DFT results

WIr3O8 [#148], (0001) plane strained biaxially by +2.4% by DFT (r2SCAN) -> density of electronic states g(E) within roughly 0.4 eV on either side of the Fermi level 0.241 states/eV per atom
IrRuCo2 [#123] by DFT-PBE -> net magnetic moment μ 0.48 μB per atom
TaSi3C4 [#8], (100) plane strained biaxially by +0.5% by DFT-PBE -> cell parameter a 9.716 Å, length of lattice vector b 2.603 Å, length of lattice vector c 7.202 Å, crystallographic density Dx 5.980 g cm⁻³, mean nearest-neighbour (NN) spacing 1.794 Å, d_min(Ta–first shell) 2.170 Å
ZnSnPAs [I212121] by MACE-MPA-0+D3(BJ) (machine-learned potential) -> GH 29.17 GPa, modulus of elasticity (Hill average) 77.38 GPa, Voigt-Reuss-Hill Poisson ratio ν_VRH 0.326, aggregate compressional wave velocity VP 4.733 km s⁻¹, shear sound speed (polycrystalline) 2.404 km s⁻¹, elastic-constant Debye temperature TD 278.7 K
hexagonal disodium carbonate by HSE06@PBE -> calculated E_gap 4.95 eV
SnSi2Ge3 [#156], +2% axial strain in the [0001] direction by GFN1-xTB (tight binding) -> total energy per atom referenced to zero strain 3.267 meV per atom, uniaxial stress (tension positive) 2.082 GPa
cubic disilver oxide by PET-OMAD-S+D3(BJ) (machine-learned potential) -> c11 88.74 GPa, c12 98.06 GPa, c44 -5.74 GPa
Sb2TlP3 [P-6m2] by r2SCAN+rVV10 -> atomic volume 27.7 Å3/atom
boron nitride [#42], (010)-plane biaxial strain: +1.5%, cell clamped out of plane by rev-vdW-DF2 -> mean nearest-neighbour (NN) spacing 1.471 Å, d_min(N–first shell) 1.471 Å, distance from nitrogen to the furthest atom in its first coordination sphere 1.471 Å
ordered Hf0.5Zr0.5O2 [#115], (001) plane strained biaxially by +0.5% by PBE0@PBE -> calculated E_gap 6.94 eV
CSi2 [#156] by MACE-MPA-0 (machine-learned potential) -> heat of formation 0.20 eV/atom
InGaAlSb3 [#44], +1% axial strain in the [001] direction by DFT-PBEsol -> distance from gallium to the furthest atom in its first coordination sphere 2.676 Å, average strain perpendicular to the loading direction -0.330 %
In3TeSeS [#8], under an applied pressure of 1.5 GPa by r2SCAN+D3(BJ) -> cell parameter a 20.19 Å, length of lattice vector b 4.026 Å, length of lattice vector c 9.687 Å, crystallographic density Dx 5.490 g cm⁻³, mean nearest-neighbour (NN) spacing 2.614 Å, d_min(In–first shell) 2.513 Å
LaFe3Sn2 [#191], (0001) plane strained biaxially by +1.6% by DFT-PBE -> cell parameter a 5.736 Å, length of lattice vector c 4.203 Å, crystallographic density Dx 7.541 g cm⁻³, mean nearest-neighbour (NN) spacing 2.781 Å, d_min(Sn–first shell) 2.675 Å, distance from tin to the furthest atom in its first coordination sphere 2.675 Å
VAl2P3O12 [#5] by PBE+U -> heat of formation -2.96 eV/atom
HfZr2N3 [#12] by SevenNet-0 (machine-learned potential) -> atomic volume 12.1 Å3/atom
PtNi6 [R-3m], spins alternating (11-20) planes by DFT-PBE (remark: doubtful) -> density of electronic states g(E) within roughly 0.4 eV on either side of the Fermi level 2.086 states/eV per atom
Fe2CoMn [#10] by PET-OMat-S (machine-learned potential) -> bulk modulus 150 GPa
Sr3HfSnO7 [#107], (001) plane strained biaxially by +1.5% by DFT-PBEsol -> directionally averaged hole effective mass (harmonic mean) 1.354 mₑ, total energy per atom referenced to zero strain 5.332 meV per atom, mean in-plane stress σ∥ (positive = tensile) 4.073 GPa
W3ReSe8 [#187], +0.8% axial strain in the [11-20] direction by DFT (LDA) -> density of electronic states g(E) within roughly 0.4 eV on either side of the Fermi level 0.255 states/eV per atom, largest single-site spin moment (m_max) 0.000 Bohr magnetons
ordered In0.75Ga0.25Te [#8] by HSE06@PBE -> calculated minimum direct band gap 0.246 eV
Ga5NP3As [Imm2] by AM05 -> directionally averaged hole effective mass (harmonic mean) 0.159 mₑ
rocksalt strontium monotelluride, -2.4% axial strain in the [001] direction by SevenNet-0 (machine-learned potential) -> atomic volume 37.5 Å3/atom
GeSi2C2Sn [#44], +0.5% axial strain in the [010] direction by DFT-PBEsol -> distance from germanium to the furthest atom in its first coordination sphere 2.461 Å, average strain perpendicular to the loading direction -0.094 %